Simulation summary

RPBE on r2SCAN geometries gives one impact of a neutral 50 eV Ar atom on α-cristobalite SiO2(101) with 4.9 single silanols per nm², after adding 4.9 HCl per nm² (incident along the normal, aimed at a point 0.1 Å from the highest Si atom, on a line that passes 1.42 Å from Cl 2.3 Å above the top and 0.07 Å from H 0.8 Å above the top, slab at 0 K, at the moment of the greatest force on the projectile) (remark: not checked against measurements; one trajectory, not a mean) a P.E. w.r.t. the resting slab and a non-interacting projectile of 13.16 eV. r2SCAN with half a core hole gives an O atom (neighbours Ga at 1.96 Å (which has 4 O), Ga at 2.02 Å (5 O), In at 2.19 Å (6 O), In at 2.35 Å (6 O)) in amorphous InGaZnO_x (In/Ga/Zn molar ratio 2/3/1) (quenched, defect-free, sample ID 3, 1 eV broadening applied, energy calibrant: measured ZnO peak) (remark: such values missed their lab check; a learned potential made the glass) an oxygen K-edge XAS onset (0.25 Mb cross-section threshold) of 532.17 eV, an O K-edge XAS intensity-weighted average energy (IWAE, 528–548 eV) of 538.54 eV, a position of the 1st of 2 absorption peaks at the O K edge of 534.0 eV and an O K-edge absorption peak energy (2nd of 2 peaks) of 539.3 eV. r2SCAN ΔSCF on r2SCAN+rVV10 geometries predicts that an I atom (bonded to Ti, and to 3 Ir of the surface; one of 2 alike) of intact adsorbed TiI4 on (2×2)-O_fcc/Ir(111) at θ_O = 0.25 (surface concentration Γ = 0.98 nm⁻²) (remark: its lab check passed, but had no case like this; at best metastable, as a reacted form is lower; a bond of the surface opens) has a BE(I 3d5/2) relative to the Fermi edge with single-line experimental calibration of 619.71 eV. hybrid DFT (HSE06) gives iron at the gallium position neighboring phosphorus at the nitrogen position (Fe_{Ga}–P_{N}) in gallium(III) nitride (GaN) (charge -1, spin 2, about Cs symmetry, nucleus: Fe with 3 N at 1.99 to 2.07 Å and 1 P at 2.25 Å, part of the defect and with the most spin) a Voronoi spin population of the atom of 3.539 electrons, a local s-channel spin population (PAW-sphere projection) of 0.024 electrons, a site-projected net spin of p character (PAW sphere) of 0.066 electrons and a Nd↑ − Nd↓ in the atom's PAW sphere of 3.355 electrons. LAK on r2SCAN geometries gives Ga_Mg-doped MgZnO2 (Pmc2_1, 3.12% of Mg sites, 6.6×10^20 cm^-3) (neutral dopants arranged periodically in an ordered alloy, fixed undoped r2SCAN cell, without spin-orbit interaction) (remark: the same calculation in HSE06 missed its lab check) a computed host band gap change from the same number of free electrons alone (jellium countercharge, no dopant atoms) of -0.004 eV, an absorption-edge upshift ΔE (undoped host + jellium, same electron concentration n) of 0.742 eV, an optical effective mass of the undoped host with the same number of electrons added in a jellium background of 0.440 m₀ and an unscreened Drude plasma energy with the dopants replaced by jellium at the same free-electron density of 1.44 eV. r2SCAN + T-matrix gives potassium at the gallium position (K_{Ga}) in monoclinic gallia (octahedral Ga site, -2 charge state) (remark: not checked against measurements; the defect's scattering is probably a little low; a charged defect's resonance can depend on the cell's size) a lowest phonon resonance frequency (sharp or broad resonance) in the scattering phase shifts of 2.7 THz. DFT (r2SCAN) gives an In atom (bonded to 4 O; to 5 O without the defect; 2.33 Å from the defect) at an O vacancy (charge +2; the missing O was bonded to 2 In and 2 Zn; nearest metals In at 2.2 Å, Zn at 2.2 Å, In at 2.3 Å, Zn at 2.8 Å and Zn at 3.4 Å) in amorphous indium-zinc oxide (1:2 In:Zn) (remark: not checked against measurements; a learned potential made the glass; without the cell's charged background, about 0.2 eV higher per unit of positive charge; with the core hole its sign may differ) an In 1s binding energy shift without final-state effects, relative to the In average in the defect-free film of 0.60 eV and an In 1s BE shift (initial state only, same atom, defective minus pristine) of 0.35 eV. r2SCAN+rVV10 with HSE06 band edges gives tantalum at the zinc position (Ta_{Zn}) in MgSe2Zn [P-4m2] (alloy with an ordered atomic arrangement) (remark: a charge may not be stable) a minimum stable charge state of -1 e. hybrid DFT (HSE06) gives Zn on Si's site next to interstitial Co in diamond cubic Si [Fd-3m] (charge 0, spin 1/2, about Cs symmetry, nucleus: Si with 4 Si at 2.36 to 2.39 Å and 1 Co at 2.81 Å, 2.81 Å from the atom with the most spin, mean of 2 alike) (remark: the ground state is unsure; may be spin-contaminated; the isotropic part lacks core polarization) a ²⁹Si principal hyperfine coupling constant (smallest in magnitude) of -17.9 MHz, a ²⁹Si hyperfine parameter A2 (principal values ordered by magnitude) of -22.0 MHz and a ²⁹Si HF tensor principal value Aii (largest in magnitude) of -25.6 MHz. DFT (r2SCAN) predicts that an interstitial boron atom (B_{i}) in niobium trialuminide (NbAl3) [I4/mmm] (in 1 bar B2H6 + 1 bar H2, provided no compound precipitates) (remark: not checked against measurements) has a base-10 logarithm of the solid solubility of boron at 100 °C in atoms per matrix atom of -16.9, a base-10 logarithm of the solid solubility of boron at 400 °C in atoms per matrix atom of -7.3 and a base-10 logarithm of the solid solubility of boron at 800 °C in atoms per matrix atom of -2.7. r2SCAN ΔSCF on r2SCAN+rVV10 geometries gives a surface Ta atom (bonded to H and 10 Ta, and to O of the adsorbate; 0.1 Å above the adsorbate-free surface's top heavy atom) beside reacted iPrOH (split into C3H7O (on Ta) and H (on Ta)) on bare Ta(110) (coverage 0.81 per nm²) (remark: other products may be lower) a BE(Ta 4f7/2) relative to the Fermi edge with single-line experimental calibration of 22.25 eV, a XPS chemical shift of Ta 4f7/2 from the substrate component of 0.69 eV, an initial-state component of the Ta 4f7/2 binding energy shift with respect to the substrate line of 0.76 eV and a final-state term of ΔEB(Ta 4f7/2) relative to the substrate peak of -0.07 eV. DFT (r2SCAN) gives a Si DB (N_3 back-bonds) with added Br, Si3N4 on polar GaN, near-interface (N-face (000-1) GaN/a-Si3N4 interface 2, 1.0 Å into the Si3N4) (remark: one site in one model; shallow levels aren't counted; a lower structure may be missing; the defect moves or rebonds away from this site) an equilibrium charge state with EF = E_VBM of GaN of 1 e and a stable charge state at the CBM of GaN of 0.00 e. r2SCAN ΔSCF predicts that Mg on C's site next to Si on C's site in C [Fd-3m] (charge 0, atom: C with 3 C at 1.52 to 1.54 Å and 1 Si at 1.82 Å, 1.8 Å from the defect) (remark: such values missed their lab check; one k-point can split like atoms by about 0.3 eV) has a C 1s core-level shift relative to the perfect crystal of -1.57 eV, an initial-state contribution to the C 1s core-level shift relative to the perfect crystal of -1.55 eV and a screening contribution to the C 1s binding-energy shift with respect to the pristine crystal of -0.02 eV. PBEsol on rescaled r2SCAN geometries gives the F-F pair (F off-centre on a vacant Mo site) in Mo [Im-3m] (108-site supercell) (remark: not checked against measurements; may include binding to the vacancy beside F; the two sharing one site, which wasn't tried, may be lower; the interaction reaches far, so further shells and periodic images may matter; only an order of magnitude, with no vibrational entropy) a log10 of the equilibrium association constant K = [XY]/([X][Y]) in dilute solution at 100 °C (pair and free-solute concentrations per host atom) of 26.7 and a log10 of the equilibrium association constant K = [XY]/([X][Y]) in dilute solution at 400 °C (pair and free-solute concentrations per host atom) of 14.6. rev-vdW-DF2 on r2SCAN+rVV10 geometries predicts that one Na adatom on 4% biaxially tensile-strained free-standing monolayer 1H-MoS2 with two S vacancies, one on each face, as near as they can be (remark: not checked against measurements; the highest hop lies on one face, not in the crossing) has an out-of-plane migration barrier through the layer from the landing site of 3.21 eV. rev-vdW-DF2 predicts that Rh(acac)(CO)2(ads) → Rh(CO)2(ads) + acac(ads) on Rh(211) at a precoverage of 5.6 Al nm⁻² (1.78 nm² cell, acac: acetylacetonate) (remark: this method missed its lab check on clean surfaces' barriers; the barrier may be too high, as the path starts above the reactants' lowest state; further bonds break past the saddle) has an ETS − E(gas-phase reactant) of -3.77 eV.